Computed values

| crystal | space group | case | theory | remark | result |
|---|---|---|---|---|---|
| chromium diarsenide | P-6m2 | - | DFT (PBEsol) | - | polycrystalline shear modulus in the Voigt-Reuss-Hill approximation 53.47 GPa; E_VRH 138.2 GPa; elastic modulus C11 145.4 GPa; elastic modulus C12 77.87 GPa; elastic modulus C13 67.15 GPa; elastic modulus C33 333.1 GPa |
| HfSn2S6 | R-3 | at 1 GPa | r²SCAN+D3(BJ) | without LO-TO splitting | highest phonon wavenumber at q = 0 (without LO–TO splitting) 336 cm-1 |
| Mg2ScSn | P4/mmm | +1.2% biaxial strain in the (001) plane | CHGNet 0.3.0 (machine-learned potential) | - | ΔE vs. the undeformed cell 0.422 meV per atom; avg. in-plane stress (+ = tension) 0.294 GPa |
| Ba4MnZn3Ge4 | I-42m | - | PBEsol+SOC | - | near-Fermi-level density of states (DOS, window half-width ≈ 0.4 eV) 0.312 states/eV per atom; largest atomic spin magnetic moment 3.720 μB; maximum absolute local orbital moment 0.017 μB |